[r²SCAN, from the optical spectrum] cubic O6Sr2TaTi (Fm-3m, No. 225): Drude plasma energy ħω_p = 3.54 eV
[r²SCAN+rVV10, from the optical spectrum] tetragonal S4Tm3 (I4/mmm, No. 139): Drude plasma energy ħω_p = 3.97 eV
[r2SCAN] orthorhombic Ag4MgNiSr6 (Amm2, No. 38): E_form = -0.16 eV atom⁻¹
[r2SCAN] tetragonal SiP (silicon phosphide) (P42/m, No. 84): TDDFT reflectance at 58.4 nm = 5.5 %, TDDFT reflectance at 30.4 nm = 0.14 %, TD-DFT optical penetration depth δ_p at λ = 58.4 nm = 47.0 nm, TD-DFT optical penetration depth δ_p at λ = 30.4 nm = 317.4 nm
[r2SCAN] orthorhombic HfSiTa (Fmmm, No. 69): cell volume per atom = 17.1 A^3/atom
[PBEsol] tetragonal ordered Hf0.75Zr0.25O2 (P-42m, No. 111): B_0 = 198 GPa
[r2SCAN] rhombohedral Lu6MoO12 (0001) surface (R-3, No. 148): surface formation energy = 0.90 J m⁻²
[r²SCAN+rVV10] Ba2PrAsS2 (I4/mmm) (remark: 4f levels left out): theoretical Kane energy E_P of the lowest direct interband transition = 2.05 eV
[r²SCAN+rVV10] BiSnSe2 (R-3m): cell volume per atom = 27.1 A^3/atom
[r²SCAN+rVV10] trigonal RuI2 (ruthenium(II) iodide) (P-3m1, No. 164): cell volume per atom = 28.4 A^3/atom
[PBEsol] rhombohedral AlNb6Ti (R-3m, No. 166): shear modulus of elasticity = 48 GPa, tensile modulus = 131 GPa
[r2SCAN] rhombohedral BeMg2N2 (R-3m, No. 166): theoretical energy band gap = 2.17 eV
[HSE06] orthorhombic Al2C7N2Si7 (Pmn21, No. 31): minimum direct CB1–CB2 splitting near the CBM (HSE06, up to 5 eV) = 0.00 eV
[r2SCAN] tetragonal H5Li4Pd (I4/m, No. 87): volumetric mass density = 2.89 g cm⁻³, crystal binding energy relative to isolated atoms = 2.59 eV atom⁻¹, D(E_F) = 0.162 per eV per atom
[revTPSS] tetragonal Os2ReZr6 (I4/mmm, No. 139): cell volume per atom = 18.9 A^3/atom
[r2SCAN] tetragonal ErNiSi2Zn (114) surface (I-4m2, No. 119), spin polarisation off: surface formation energy = 1.59 J m⁻²